Computed values

a-InGaZnO4, In atom (with a share of the trapped electrons; neighbours O at 2.13, 2.16, 2.16 and 2.37 Å; nearest metal Zn at 2.58 Å; 4.56 Å from the defect) at interstitial H (charge -1; as a hydroxyl; nearest metals Ga at 2.5 Å, Ga at 2.5 Å, Zn at 2.6 Å, Zn at 3.0 Å and In at 3.3 Å) by LAK on r2SCAN geometries (remark: such values missed their lab check, which had only other elements; a learned potential made the glass; it may ionize in a larger cell; metals trap two of the electrons, and in HSE06 such forms are almost never as stable as charge +1; includes a lasting rearrangement of the glass) -> ¹¹⁵In quadrupolar coupling constant C_Q -249 MHz, quadrupolar asymmetry parameter ηQ 0.78
a-In2O3, In atom (bonded to 6 O; to 5 O without the defect; 3.84 Å from the defect) at an O vacancy (charge +2; the missing O was bonded to 4 In; nearest metals In at 2.2 Å, In at 2.3 Å, In at 2.3 Å, In at 2.7 Å and In at 3.6 Å) by LAK on r2SCAN geometries (remark: such values missed their lab check, which had only other elements; a learned potential made the glass; includes a lasting rearrangement of the glass; the sign means little, as η is near 1) -> ¹¹⁵In quadrupolar coupling constant C_Q -189 MHz
In-Ga-Zn oxide (amorphous, 10:1:1 metal atomic ratio), In atom (with a share of the trapped electrons; neighbours O at 2.10, 2.19, 2.30, 2.37 and 2.59 Å; nearest metal In at 2.90 Å; 1.7 Å from the defect) at an O vacancy (charge 0; the missing O was bonded to 2 In and 1 Ga; nearest metals In at 1.7 Å, In at 1.8 Å, Ga at 2.2 Å, In at 3.6 Å and Zn at 3.8 Å) by HSE06 on r2SCAN geometries (remark: such values missed their lab check, which had only other elements; a learned potential made the glass; it may ionize in a larger cell) -> ¹¹⁵In quadrupolar coupling constant C_Q -371 MHz, quadrupolar asymmetry parameter ηQ 0.75
non-crystalline In-Ga oxide of metal composition In:Ga = 3:1, In atom (neighbours O at 2.09, 2.13, 2.17, 2.17 and 2.22 Å; nearest metal In at 3.23 Å; 2.77 Å from the defect) at an O vacancy (charge +2; the missing O was bonded to 3 In; nearest metals In at 2.3 Å, In at 2.4 Å, In at 2.5 Å, In at 2.8 Å and Ga at 3.7 Å) by HSE06 on r2SCAN geometries (remark: such values missed their lab check, which had only other elements; a learned potential made the glass) -> ¹¹⁵In quadrupolar coupling constant C_Q 264 MHz, quadrupolar asymmetry parameter ηQ 0.84